- Ba2 O4 Th1 in Pbam, orthorhombic: r²SCAN+rVV10 formation energy -3.5 eV per atom
- P1 Ti1 W1 in Pnma, orthorhombic: DFT-PBEsol formation energy -0.8 eV per atom
- C2 Co1 K2 O6 in C2/m, monoclinic: DFT-PBEsol formation energy -1.5 eV per atom
- Al1 Cu1 Zr1 in Imma, orthorhombic: DFT-r2SCAN formation energy -0.5 eV per atom
- Mn1 O6 Po1 Sr2 in Fm-3m, cubic: r²SCAN+U formation energy -2.2 eV per atom
- As2 Li3 Mn3 Si1 in P-62m, hexagonal: DFT-r2SCAN formation energy -0.4 eV per atom
- I1 O1 Pr1 in P4/nmm, tetragonal: r²SCAN+D4 formation energy -3.0 eV per atom
- Fe1 Nb2 Se4 in Cm, monoclinic: DFT-r2SCAN formation energy -0.7 eV per atom
- B2 Re1 W3 in Fmm2, orthorhombic: DFT-r2SCAN formation energy -0.3 eV per atom
- Ca1 O3 V1 in C2/c, monoclinic: DFT-r2SCAN formation energy -2.9 eV per atom
- KSnAs in P63mc: HSEsol formation energy -0.4 eV per atom
- Br2 C1 Cu2 O3 in C2, monoclinic: DFT-HSE06 formation energy -0.8 eV per atom
- La2 Ni2 O5 in I4/mmm, tetragonal: DFT-r2SCAN formation energy -2.4 eV per atom
- Cs2 Ge1 O3 in Cmcm, orthorhombic: r²SCAN+U formation energy -1.9 eV per atom
- Br4 K2 Pt1 in P4/mmm, tetragonal: DFT-PBE formation energy -1.1 eV per atom [measured: formation enthalpy = -915 kJ/mol, or -1.355 eV/atom (298 K)]
- C1 S1 U3 in Cm, monoclinic: DFT-r2SCAN formation energy -0.7 eV per atom
- Cr1 K2 O4 Rb1 in I-42m, tetragonal: r²SCAN+U formation energy -2.0 eV per atom
- Y2Pt3Si in P6/mmm: DFT-r2SCAN formation energy -1.2 eV per atom
- Nb2VRe in Fm-3m: DFT-r2SCAN formation energy -0.2 eV per atom
- Cl1 F5 Fe2 in C2, monoclinic: r²SCAN+U formation energy -2.3 eV per atom
- B1 Be1 Co3 Sc1 in P6/mmm, hexagonal: DFT-PBE formation energy -0.4 eV per atom
- Hg1 K1 in P-1, triclinic: DFT-r2SCAN formation energy -0.3 eV per atom [measured: formation enthalpy = -54.4 kJ/mol]
- O2 V3 in P21/m, monoclinic: DFT-r2SCAN formation energy -1.8 eV per atom
- Rh4Pt2Al7 in R-3m: DFT-r2SCAN formation energy -1.0 eV per atom
- Y3AuO6 in P-1: DFT-r2SCAN formation energy -3.0 eV per atom
- Sc1 Tc2 U1 in R-3m, rhombohedral: DFT-r2SCAN formation energy -0.3 eV per atom
- O in Fmmm, orthorhombic: r²SCAN+D4 formation energy -0.1 eV per atom
- C4 P1 V5 in P63/mmc, hexagonal, no spin: DFT-PBE formation energy -0.5 eV per atom
- Ni1 P1 V4 in I422, tetragonal: DFT-r2SCAN formation energy -0.5 eV per atom
- Mg2 Mn3 Ni8 Sn3 in Pm-3m, cubic: DFT-r2SCAN formation energy -0.2 eV per atom
- O4 Re1 Ru1 in P21, monoclinic: DFT-PBEsol formation energy -1.4 eV per atom
- Cr1 F2 in P21/c, monoclinic: r²SCANh formation energy -2.9 eV per atom [measured: formation enthalpy = -757 kJ/mol, or -2.62 eV/atom (298 K)]